Calculated properties

Within r2SCAN meta-GGA, Co₂Be₉Al in P4̄m2, no. 115 (spin-orbit: if heavy) is found to have an electrical resistivity of a square nanowire 8 nm wide at 300 K (r2SCAN, with any SOC correction) of 35.8 micro-ohm cm.
Within r2SCAN meta-GGA, ScGe in Cmcm (spin-orbit: if heavy) is found to have an electrical resistivity of a square nanowire 8 nm wide at 300 K (r2SCAN, with any SOC correction) of 16.9 micro-ohm cm.
Within r2SCAN meta-GGA, Be₄BC in P4/mmm, no. 123 (spin-orbit: if heavy) is found to have an electrical resistivity of a square nanowire 8 nm wide at 300 K (r2SCAN, with any SOC correction) of 16.0 micro-ohm cm.
YNiAl₄Si₂ in R3̄m, no. 166 (spin-orbit: if heavy) was studied in r2SCAN meta-GGA, where its electrical resistivity of a square nanowire 8 nm wide at 300 K (r2SCAN, with any SOC correction) equals 34.2 micro-ohm cm.
Within r2SCAN meta-GGA, MgAg₇ in Fm3̄m, no. 225 (spin-orbit: if heavy) is found to have an electrical resistivity of a square nanowire 8 nm wide at 300 K (r2SCAN, with any SOC correction) of 13.6 micro-ohm cm.
Within r2SCAN meta-GGA, Sc₃AlO in Pm3̄m, no. 221 (spin-orbit: if heavy) is found to have an electrical resistivity of a square nanowire 8 nm wide at 300 K (r2SCAN, with any SOC correction) of 50.1 micro-ohm cm.
Within r2SCAN meta-GGA, Sc₃ZrN₄ in Pm3̄m, no. 221 (spin-orbit: if heavy) is found to have an electrical resistivity of a square nanowire 8 nm wide at 300 K (r2SCAN, with any SOC correction) of 25.3 micro-ohm cm.
Within r2SCAN meta-GGA, MgAg3 in R-3m (spin-orbit: if heavy) is found to have an electrical resistivity of a square nanowire 8 nm wide at 300 K (r2SCAN, with any SOC correction) of 14.2 micro-ohm cm.